| formula | symmetry | case | theory | total carbon spin population [electrons] | total silicon spin population [electrons] |
|---|---|---|---|---|---|
| 3C-SiC | F-43m | Si on C's site, 3C polytype, charge +1, spin 1/2, about Cs symmetry | hybrid DFT (HSE06) | 0.50 | 0.50 |